Simulation summary

β-gallia, gold at the gallium position (Au(Ga)), Ga_oct site, q = 0; DFT (PBEsol); Au self-force constant along the softest principal axis: 15.0 eV/Å²; on-site IFC of Au (intermediate axis): 36.1 eV/Å²; on-site spring constant k_max of gold in the direction of greatest stiffness: 38.1 eV/Å²